Simulation summary

| crystal | symmetry | case | functional | remark | result |
|---|---|---|---|---|---|
| ZnInGaO4 | R3m | vacancy on O's site, ordered model, (1 Zn + 3 In)-coordinated O site, neutral | DFT-PBEsol | a lower structure may have been missed; this charge state may not be the stable one | shortest vacancy–Zn distance 1.77 Å; vacancy–In distance (3 nearest In atoms) 2.17 Å |
| wurtzite zinc oxide | P6_3mc | vacancy on O's site, charge state +2 | DFT-r2SCAN | a lower structure may have been missed; this charge state may not be the stable one | vacancy–Zn distance (3 nearest Zn atoms) 2.42 Å; separation between the vacancy and its 4th closest Zn atom 2.51 Å |